Computed values

With DFT-PBE, we obtain for Pb₂ZrSnO₆ (space group Pmm2) a distance from Zr to its farthest first-shell neighbor of 2.264 Å.
With PBE+D3(BJ), we obtain for BaZrTe6 (space group Amm2) (+1.5% biaxial strain in the (001) plane) a distance from Zr to its farthest first-shell neighbor of 3.226 Å and a strain component in the direction normal to (001) of -0.874 %.
With DFT-r2SCAN, we obtain for HfZr₂GeO₈ (space group Amm2) a distance from Zr to its farthest first-shell neighbor of 2.059 Å.
With DFT-PBE, we obtain for Hf₂Zr₄C₃N₃ (space group C2/m) ((100) in-plane biaxial strain of -1.2%) a distance from Zr to its farthest first-shell neighbor of 2.355 Å and a strain component in the direction normal to (100) of 0.675 %.